Calculated properties

| crystal | space group | case | functional | remark | result |
|---|---|---|---|---|---|
| MgCdSn$_{2}$As$_{4}$ | I$\bar{4}$ | electron carriers | r²SCAN with spin–orbit coupling | The undoped crystal's own electrons and holes change the coefficient by 10 μV/K or more up to 10¹⁸ per cm³ at 900 K, and the second set's often at heavier doping and lower temperature too. Those values hang on the gap, and on giving electrons and holes the same relaxation time. r2SCAN usually makes a gap too narrow. HSE06 gives these bands a gap of 0.80 eV | Seebeck coefficient at 900 K (doping 1e+18 per cm³) -239 μV/K; Seebeck coefficient at 900 K (doping 1e+19 per cm³) -134 μV/K |
| Ba$_{3}$Bi$_{2}$O$_{6}$ | I4/mmm | electron carriers | r²SCAN with spin–orbit coupling | The undoped crystal's own electrons and holes change the coefficient by 10 μV/K or more up to 10¹⁸ per cm³ at 600 K and up to 10¹⁹ at 900 K, and the second set's often at heavier doping and lower temperature too. Those values, of which some even have their sign reversed, hang on the gap, and on giving electrons and holes the same relaxation time. r2SCAN usually makes a gap too narrow. HSE06 gives these bands a gap of 1.01 eV | Seebeck coefficient at 900 K (doping 1e+18 per cm³) 100 μV/K; Seebeck coefficient at 900 K (doping 1e+19 per cm³) -337 μV/K; Seebeck coefficient at 900 K (doping 1e+20 per cm³) -304 μV/K; Seebeck coefficient at 900 K (doping 1e+21 per cm³) -109 μV/K |
| Cu$_{2}$ZrTe$_{3}$ | C2/m | electron carriers | r²SCAN with spin–orbit coupling | The undoped crystal's own electrons and holes change the coefficient by 10 μV/K or more up to 10²⁰ per cm³ at 300 K, up to 10²⁰ at 600 K and up to 10²⁰ at 900 K, and the second set's often at heavier doping and lower temperature too. Those values hang on the overlap, and on giving electrons and holes the same relaxation time. r2SCAN can close a real gap. HSE06 gives these bands a gap of 0.19 eV | Seebeck coefficient at 900 K (doping 1e+18 per cm³) -11 μV/K; Seebeck coefficient at 900 K (doping 1e+19 per cm³) -16 μV/K; Seebeck coefficient at 900 K (doping 1e+20 per cm³) -58 μV/K; Seebeck coefficient at 900 K (doping 1e+21 per cm³) -65 μV/K |
| CaBi$_{4}$O$_{9}$ | P2/c | hole-type charge carriers | r²SCAN with spin–orbit coupling | The undoped crystal's own electrons and holes change the coefficient by 10 μV/K or more up to 10¹⁸ per cm³ at 900 K, and the second set's often at heavier doping and lower temperature too. Those values hang on the gap, and on giving electrons and holes the same relaxation time. r2SCAN usually makes a gap too narrow. HSE06 gives these bands a gap of 2.13 eV | Seebeck coefficient at 900 K (doping 1e+18 per cm³) 753 μV/K; Seebeck coefficient at 900 K (doping 1e+19 per cm³) 579 μV/K; Seebeck coefficient at 900 K (doping 1e+20 per cm³) 381 μV/K; Seebeck coefficient at 900 K (doping 1e+21 per cm³) 186 μV/K |
| SbS2 | C2/m | electrons | r²SCAN with spin–orbit coupling | The undoped crystal's own electrons and holes change the coefficient by 10 μV/K or more up to 10¹⁸ per cm³ at 900 K, and the second set's often at heavier doping and lower temperature too. Those values hang on the gap, and on giving electrons and holes the same relaxation time. r2SCAN usually makes a gap too narrow. HSE06 gives these bands a gap of 1.34 eV | Seebeck coefficient at 900 K (doping 1e+18 per cm³) -462 μV/K; Seebeck coefficient at 900 K (doping 1e+19 per cm³) -464 μV/K; Seebeck coefficient at 900 K (doping 1e+20 per cm³) -277 μV/K; Seebeck coefficient at 900 K (doping 1e+21 per cm³) -113 μV/K |
| Mg$_{3}$NF$_{3}$ | Pm$\bar{3}$m | hole-type charge carriers | r²SCAN with spin–orbit coupling | - | Seebeck coefficient at 900 K (doping 1e+18 per cm³) 852 μV/K; Seebeck coefficient at 900 K (doping 1e+19 per cm³) 654 μV/K; Seebeck coefficient at 900 K (doping 1e+20 per cm³) 456 μV/K; Seebeck coefficient at 900 K (doping 1e+21 per cm³) 267 μV/K |
| Ge4SeS3 | P-1 | electrons | r²SCAN with spin–orbit coupling | - | Seebeck coefficient at 900 K (doping 1e+18 per cm³) -696 μV/K; Seebeck coefficient at 900 K (doping 1e+19 per cm³) -502 μV/K; Seebeck coefficient at 900 K (doping 1e+20 per cm³) -306 μV/K; Seebeck coefficient at 900 K (doping 1e+21 per cm³) -121 μV/K |
| ScNbCo2Bi2 | Pmn21 | electrons | r²SCAN with spin–orbit coupling | The undoped crystal's own electrons and holes change the coefficient by 10 μV/K or more up to 10¹⁸ per cm³ at 600 K and up to 10¹⁹ at 900 K, and the second set's often at heavier doping and lower temperature too. Those values hang on the gap, and on giving electrons and holes the same relaxation time. HSE06 gives these bands a gap of 1.01 eV | Seebeck coefficient at 900 K (doping 1e+18 per cm³) -159 μV/K; Seebeck coefficient at 900 K (doping 1e+19 per cm³) -507 μV/K; Seebeck coefficient at 900 K (doping 1e+20 per cm³) -392 μV/K; Seebeck coefficient at 900 K (doping 1e+21 per cm³) -199 μV/K |